With r²SCAN+rVV10, we obtain for HF/a-InGaZnO4 (coverage 7.7 nm⁻², clean starting surface) (1.16 nm² cell) (remark: a rebuilt layer, which a real surface needn't reach; one patch of a glass that a learned potential made) a number of broken back bonds in the cell of 7.

Calculations on Ag(111) slab, initially bare, with Cl surface coverage of 6.9 atoms per square nanometre (0.86 nm² cell) with r²SCAN+rVV10 yield a number of broken back bonds in the cell of 0.0.

With r²SCAN+rVV10, we obtain for the 2×1 dimer-reconstructed (100) face of Si0.5Ge0.5, with one Cl bonded to each dimer atom, once it has adsorbed 13.1 × 10¹⁴ O cm⁻² (1.23 nm² cell) (remark: a rebuilt layer, which a real surface needn't reach; one random arrangement of the alloy) a number of broken back bonds in the cell of 28.

With r²SCAN+rVV10, we obtain for initially bare Si(100), with buckled dimers (p(2×2)), after adsorbing 5.1 HF per nm² (1.18 nm² cell) (remark: a rebuilt layer, which a real surface needn't reach) a number of broken back bonds in the cell of 2.